Calculated properties

HSE06 predicts that a (110) film of WRu₂Si (tungsten ruthenium silicide) (~8 Å thick, indexed on the ordered crystal's axes, outermost Ru replaced by Fe) (remark: doubtful) has a work function of 4.4 eV. HSE06 gives ordered ScZrSe₀.₅S₂.₅ in Pm a heat of formation of -1.9 eV atom⁻¹. r²SCAN+rVV10 gives a neutral Nb vacancy (14-fold site) in Nb3VRu4 in P4/mmm (32-atom cell) a near-Fermi-level density of states (DOS, window half-width ≈ 0.4 eV) of 0.787 states/eV per atom. optPBE-vdW gives an intermetallic CaY₂Ag₆(101̄0) slab in P6/mmm (film thickness 21.0 Å) (remark: doubtful: it includes the strain energy of another functional's geometry) a surface energy γ of 1.0 J m⁻². HSEsol predicts that a neutral Zr vacancy (site 1 of 3) in Hf4Zr3C2N5 in P1 (42-atom cell) has a near-Fermi-level density of states (DOS, window half-width ≈ 0.4 eV) of 0.204 states/eV per atom. r²SCAN gives IrNiSi₄ (iridium nickel silicide) in R3̄m a lattice parameter a of 3.917 Å, a unit cell dimension c of 19.22 Å, a density of 7.087 g/cc, a mean NN distance of 2.362 Å and a closest atom–atom distance of 2.329 Å. r²SCAN predicts that the (001) face of AgCuF₃ (silver copper fluoride) in Pnma (film thickness 11.0 Å) (remark: doubtful) has a surface energy γ of 0.4 J m⁻². LDA gives CdZnAs₂O₇ in P1 (remark: doubtful: it includes the strain energy of another functional's geometry) an alloy formation enthalpy from the P1̄ parent compounds Zn₂As₂O₇ and Cd₂As₂O₇ of -13.59 meV/atom. MACE-MPA-0 (machine-learned potential) gives the neutral point defect Mg_{S} in MgNaSO₄F in C2/c (32-atom supercell, referenced to the pure elements) a defect formation energy of 6.0 eV. optPBE-vdW predicts that intermetallic LaPd₈Cu₄ in C2/m has a near-Fermi-level density of states (DOS, window half-width ≈ 0.4 eV) of 0.750 states/eV per atom. SevenNet-l3i5 (machine-learned potential) gives SnMgKRbTe₄ in I222 a bulk modulus B of 17 GPa. LDA predicts that the neutral point defect v_{Na} (6-fold site) in InNa₃P₂O₈ in C2/m (calculated in a cell of 42 atoms) (remark: doubtful) has a net μ_spin per cell of 0.319 Bohr magnetons and a maximum atom-resolved spin moment of 0.041 Bohr magnetons. r²SCAN+rVV10 predicts that a neutral Li interstitial in VOF in P41212 (24-atom cell) has a net μ_spin per cell of 17 Bohr magnetons and a maximum atom-resolved spin moment of 1.784 Bohr magnetons. HSE06 gives the point defect Ga_{In} (next to 1 In and 11 Pd) in intermetallic Pd₁₃In₃ in Amm2 (substitution level 1/6) a near-Fermi-level density of states (DOS, window half-width ≈ 0.4 eV) of 0.471 states/eV per atom. r²SCAN gives the (010) face of Sc₂HfPd₃Ge₃ (scandium hafnium palladium germanide) in Amm2 (film thickness 5.8 Å) a surface energy γ of 1.8 J m⁻². r²SCAN+D4 predicts that the neutral point defect v_{H} in PbFCl-type CaHCl (48-atom supercell, referenced to the pure elements) has a defect formation energy of 1.5 eV.